Computed values

Within r2SCAN, a sulfur-on-carbon substitution (S_C) in TiNb3CN3 in Pm-3m (1 of 4 replaced) is found to have an a-axis length of 4.447 angstrom, an average nearest-neighbor distance at the 6-coordinate dopant site of 2.460 angstrom and a volumetric strain based on volume per atom of 3.768 %.